At the HSE06 level, a Pd(Zr)⁰ center (12-fold site) in PdZr₆Te₂ (P31m) (27-atom cell) shows a DOS within ~0.4 eV of E_F of 0.524 states/eV per atom.

According to HSE06, a v(Nb)⁰ center (10-fold site) in Sn₃Nb₄ (I4/mmm) (35-atom cell) has a DOS within ~0.4 eV of E_F of 0.432 states/eV per atom.

At the r2SCAN+SOC level, an Au(Pt) center in L12 Cu₃Pt (1 in 8) shows a DOS within ~0.4 eV of E_F of 0.387 states/eV per atom.

At the HSEsol level, Ru₆YAs₄ (P6̄m2) shows a DOS within ~0.4 eV of E_F of 0.352 states/eV per atom.

At the GAM level, a v(Ti)⁰ center (14-fold site) in CoTi₃ (Cmcm) (24-atom cell) shows a DOS within ~0.4 eV of E_F of 1.421 states/eV per atom.

At the r2SCAN level, a Nb(Ta) center in TaZrHfSi₆ (P2) (1 in 4) shows a DOS within ~0.4 eV of E_F of 0.264 states/eV per atom.

At the r2SCAN+rVV10 level, a Sn(Ge) center in Rh₆HfGe₃P (P6̄m2) (1 in 9) shows a DOS within ~0.4 eV of E_F of 0.441 states/eV per atom.

At the r2SCAN level, a v(Si)⁰ center in Ge₅Si₂C (Cmm2) (32-atom cell) shows a DOS within ~0.4 eV of E_F of 0.222 states/eV per atom.

At the PBEsol level, a v(Ag)⁰ center (5-fold site) in Al₂Ag₂La (P4/nmm) (40-atom cell) shows a DOS within ~0.4 eV of E_F of 0.611 states/eV per atom.

According to PBEsol, Mo₃V₂ (R3̄m) has a DOS within ~0.4 eV of E_F of 0.642 states/eV per atom.

At the PBEsol level, GaCoFeSi (F4̄3m) shows a DOS within ~0.4 eV of E_F of 0.592 states/eV per atom.

According to PBEsol, a v(Ga)⁰ center in AlGaMn (P4₂/mmc) (24-atom cell) has a DOS within ~0.4 eV of E_F of 0.678 states/eV per atom, a spin polarization near E_F of -9.04 %, a net μ_spin per cell of 11.44 Bohr magnetons and a maximum atom-resolved spin moment of 1.687 Bohr magnetons.

According to optB88-vdW, a Ta(Y) center (12-fold site) in IrRuY₄ (C2/c) (1 in 16) has a DOS within ~0.4 eV of E_F of 0.853 states/eV per atom.

At the HSE06 level, a Zn(Ga) center in GaNb₅Sb₂ (C2/c) (1 in 4) shows a DOS within ~0.4 eV of E_F of 0.388 states/eV per atom.

According to r2SCAN+rVV10, NiTi₃ (Imm2) has a DOS within ~0.4 eV of E_F of 1.078 states/eV per atom.

At the HSE06 level, a v(Au)⁰ center in Sn₃Cu₂Au (P6₃/mmc) (36-atom cell) shows a DOS within ~0.4 eV of E_F of 0.276 states/eV per atom.

According to LDA, an Ag(Mo) center (site 2 of 2) in MoN (P6₃/mmc) (1 in 16) has a DOS within ~0.4 eV of E_F of 0.428 states/eV per atom.

At the optPBE-vdW level, a Ge(Se) center (next to 2 Ti and 1 Zr) in ordered Zr₀.₅Ti₀.₅Se₂ (P2/m) (1 in 16) shows a DOS within ~0.4 eV of E_F of 0.422 states/eV per atom.

According to PBEsol, a Pb(In) center in SnInZr₂ (P4/mmm) (1 in 8) has a DOS within ~0.4 eV of E_F of 0.559 states/eV per atom.

According to r2SCAN+D3(BJ)-ATM, a Zn(Al) center in Al₂CuZr (P4/mmm) (1 in 16) has a DOS within ~0.4 eV of E_F of 0.399 states/eV per atom.

According to PBEsol+D3(BJ), an Al(In)⁰ center in ordered Zr₃In₀.₅Al₀.₅ (Pm3̄) (32-atom cell) has a DOS within ~0.4 eV of E_F of 1.073 states/eV per atom.

According to PBEsol, an Y(Ru) center in hexagonal close-packed Ru (1 in 36) has a DOS within ~0.4 eV of E_F of 0.849 states/eV per atom.

At the r2SCAN+SOC level, PdPt₇Ge₂Si₆ (Pm) shows a DOS within ~0.4 eV of E_F of 0.254 states/eV per atom.

According to r2SCAN, a Sn(Pb) center in PbAu₂Yb₂ (P4/mbm) (1 in 6) (remark: doubtful: the average over energy may be far from the value at the Fermi level itself, and can even change the other way) has a DOS within ~0.4 eV of E_F of 4.564 states/eV per atom.